Calculated properties

the aqueous oxidation of the Si-Si bond of SiF-Si at a corner of a ten-atom cage cut from silicon and capped with H, as on a (111) face (a cluster model of silicon) by HO2⁻ (3 further explicit waters, etchant at 1 mol/L, multistep oxidation) was studied in ωB97M-V/C-PCM//B3LYP-D4 (remark: this method missed its lab check; the change with temperature is unreliable), where its log10 of the pseudo-first-order Eyring rate constant per bond in s⁻¹ at 80 °C and 1 mol/L etchant equals 4.5.
Within ωB97M-V/C-PCM//B3LYP-D4, the water-induced splitting of the Si–N linkage of Si(OH)3-NHSiH3 (a molecular model of silicon nitride) in aqueous media (1 additional explicit water molecule(s), neat water, associative pathway) (remark: this method missed its lab check; the change with temperature is unreliable; ωB97M-V's Si-N barriers are far below those from measured etch rates) is found to have a base-10 logarithm of the per-bond Eyring rate (s⁻¹) in neat water at 80 °C of -3.7 and a base-10 logarithm of the per-bond Eyring rate (s⁻¹) in neat water at 160 °C of -2.2.
the Si-O bond-breaking reaction in wet etching of borosilicate glass (modeled as a Si(OH)3-OB(OH)2 cluster) by aqueous H2F3⁻ (associative pathway, 3 additional explicit waters, etchant concentration 1 mol/L) was studied in PBE0-D3(BJ)/SMD//B3LYP-D4 (remark: this method missed its lab check; the change with temperature is unreliable), where its log10 of the pseudo-first-order Eyring rate constant per bond in s⁻¹ at 80 °C and 1 mol/L etchant equals 5.3.
the aqueous-phase Si–N bond cleavage of Si(OSiH3)(NH2)2–NHSiH3 (silicon oxynitride cluster) by HF2⁻ in the presence of NH4⁺ (associative reaction path, 1 M etchant as a preformed complex, 3 added explicit waters) was studied in LC-ωPBE-D3(BJ)/SMD//B3LYP-D4 (remark: this method missed its lab check; the change with temperature is unreliable; probably overstates the barrier, as another protonated group would leave first; another path, with a much lower barrier, may be taken instead; ωB97M-V's Si-N barriers are far below those from measured etch rates), where its lg(k/s⁻¹) per bond from Eyring theory at 80 °C and c(preassociated etchant) = 1 mol/L equals 3.5.
Within PBE0-D3(BJ)/SMD//B3LYP-D4, the aqueous cleavage of the Si-N bond of SiCl(OH)2-NHSiH3 (a cluster model of nitride with leftover Cl) by water (helped by NH3) (associative pathway, 3 additional explicit waters, etchant concentration 1 mol/L) (remark: this method missed its lab check; the change with temperature is unreliable; ωB97M-V's Si-N barriers are far below those from measured etch rates) is found to have a log10 of the pseudo-first-order Eyring rate constant per bond in s⁻¹ at 80 °C and 1 mol/L etchant of 2.4.
NH4⁺-assisted Si–O cleavage by aqueous HF2⁻ in the Si(OSiH3)3-OSiH3 model of SiO2 (associative reaction path, 1 M etchant as a preformed complex, 3 added explicit waters) was studied in ωB97M-V/C-PCM//B3LYP-D4 (remark: this method missed its lab check; the change with temperature is unreliable), where its lg(k/s⁻¹) per bond from Eyring theory at 80 °C and c(preassociated etchant) = 1 mol/L equals 0.7.
the aqueous reaction of water with the Ta2O5 model cluster TaO(OH)2-OTaO(OH)2 that breaks the Ta–O bond (neat H₂O, hydrolytic route, 3 added explicit H₂O) was studied in LC-ωPBE-D3(BJ)/SMD//B3LYP-D4 (remark: this method missed its lab check; the change with temperature is unreliable; the metal has fewer neighbors than in many solids, so may react far more easily than its film; the metal may hold too few waters; ωB97M-V's barriers on metals are below measured ones; forms with a further bridge, which can be much lower, were left out), where its base-10 logarithm of the per-bond Eyring rate (s⁻¹) in neat water at 80 °C equals 4.4 and its base-10 logarithm of the per-bond Eyring rate (s⁻¹) in neat water at 160 °C equals 5.9.
Within LC-ωPBE-D3(BJ)/SMD//B3LYP-D4, the aqueous oxidation of the Si-H bond of Si-H at a corner of a ten-atom cage cut from silicon and capped with H, as on a (111) face (a cluster model of silicon) by H2SO5 (microsolvated by 3 additional waters, 1 M etchant with its components preassociated, oxidation in a single step) (remark: this method missed its lab check; the change with temperature is unreliable; B3LYP-D4 and ωB97M-V disagree, so the saddle may be misplaced) is found to have a lg(k/s⁻¹) per bond from Eyring theory at 80 °C and c(preassociated etchant) = 1 mol/L of -10.8 and a lg(k/s⁻¹) per bond from Eyring theory at 130 °C and c(preassociated etchant) = 1 mol/L of -8.9.
Within PBE0-D3(BJ)/SMD//B3LYP-D4, the aqueous cleavage of the Si-O bond of Si(GeH3)3-OH (a cluster model of SiGe) by F⁻ (3 further explicit waters, etchant at 1 mol/L, associative path) (remark: this method missed its lab check; the change with temperature is unreliable) is found to have a log10 of the pseudo-first-order Eyring rate constant per bond in s⁻¹ at 80 °C and 1 mol/L etchant of -1.9.
Within PBE0-D3(BJ)/SMD//B3LYP-D4, aqueous Hf-O scission with H3PO4 as the etching species (Hf(OH)2F-OHf(OH)3 cluster for HfO2) (3 additional explicit H₂O, etchant at 1 mol L⁻¹, path starting with binding of the new group at the metal center) (remark: this method missed its lab check; the change with temperature is unreliable; the metal has fewer neighbors than in many solids, so may react far more easily than its film; the metal may hold too few waters; ωB97M-V's barriers on metals are below measured ones; forms with a further bridge, which can be much lower, were left out) is found to have a log10 of the pseudo-first-order Eyring rate constant per bond in s⁻¹ at 80 °C and 1 mol/L etchant of 6.0 and a log10 of the pseudo-first-order Eyring rate constant per bond in s⁻¹ at 160 °C and 1 mol/L etchant of 6.9.
Within DLPNO-CCSD(T)/CBS//B3LYP-D4 plus ωB97M-V/SMD solvation, the aqueous cleavage of the Si-P bond of SiH2(OH)-PH2 (a cluster model of phosphorus-doped silicon) by HF with H3O⁺ (associative reaction path, 1 M etchant as a preformed complex, 3 added explicit waters) (remark: this method missed its lab check; the change with temperature is unreliable) is found to have a lg(k/s⁻¹) per bond from Eyring theory at 80 °C and c(preassociated etchant) = 1 mol/L of 2.5.
Within r²SCAN-D4/SMD//B3LYP-D4, the aqueous cleavage of the Si-N bond of SiF3-NHSiH3 (a cluster model of silicon nitride) by HF2⁻ (2 further explicit waters, etchant at 1 mol/L, associative path) (remark: this method missed its lab check; the change with temperature is unreliable; a deeper minimum may come first, from which it would be higher; ωB97M-V's Si-N barriers are far below those from measured etch rates) is found to have a log10 of the pseudo-first-order Eyring rate constant per bond in s⁻¹ at 80 °C and 1 mol/L etchant of 8.4.
the aqueous cleavage of the Hf-N bond of Hf(OH)3-NHHf(OH)3 (a cluster model of the oxidised surface of a nitride of Hf) by acid hydrolysis with H3O⁺ (3 further explicit waters, etchant at 1 mol/L, hydrolysis) was studied in r²SCAN-D4/SMD//B3LYP-D4 (remark: this method missed its lab check; the change with temperature is unreliable; the vibrations don't confirm a saddle; the metal has fewer neighbors than in many solids, so may react far more easily than its film; the metal may hold too few waters; ωB97M-V's barriers on metals are below measured ones; forms with a further bridge, which can be much lower, were left out), where its log10 of the pseudo-first-order Eyring rate constant per bond in s⁻¹ at 80 °C and 1 mol/L etchant equals 5.3 and its log10 of the pseudo-first-order Eyring rate constant per bond in s⁻¹ at 160 °C and 1 mol/L etchant equals 6.8.
F⁻-mediated splitting of GaCl2(H2O)-OGa(OH)2(H2O) (Ga2O3 model cluster) at its Ga–O bond under aqueous conditions (3 additional explicit H₂O, etchant at 1 mol L⁻¹, path starting with binding of the new group at the metal center) was studied in r²SCAN-D4/SMD//B3LYP-D4 (remark: this method missed its lab check; the change with temperature is unreliable; the metal has fewer neighbors than in many solids, so may react far more easily than its film; the metal may hold too few waters; ωB97M-V's barriers on metals are below measured ones; forms with a further bridge, which can be much lower, were left out), where its log10 of the pseudo-first-order Eyring rate constant per bond in s⁻¹ at 80 °C and 1 mol/L etchant equals 9.1.
Within ωB97M-V/C-PCM//B3LYP-D4, aqueous Al-N scission with HCl as the etching species (Al(OH)2(H2O)-NH2 cluster for AlN) (via initial addition of the incoming ligand to the metal, 1 M etchant as a preformed complex, 3 added explicit waters) (remark: this method missed its lab check; the change with temperature is unreliable; the metal has fewer neighbors than in many solids, so may react far more easily than its film; the metal may hold too few waters; ωB97M-V's barriers on metals are below measured ones) is found to have a lg(k/s⁻¹) per bond from Eyring theory at 80 °C and c(preassociated etchant) = 1 mol/L of 7.1.
the aqueous cleavage of the Si-N bond of Si(OSiH3)2(NH2)-NHSiH3 (a cluster model of silicon oxynitride) by two HF (3 further explicit waters, etchant at 1 mol/L, its parts already together, associative path) was studied in LC-ωPBE-D3(BJ)/SMD//B3LYP-D4 (remark: this method missed its lab check; the change with temperature is unreliable; probably overstates the barrier, as another protonated group would leave first; rough, as its top isn't a saddle; ωB97M-V's Si-N barriers are far below those from measured etch rates), where its lg(k/s⁻¹) per bond from Eyring theory at 80 °C and c(preassociated etchant) = 1 mol/L equals 8.9.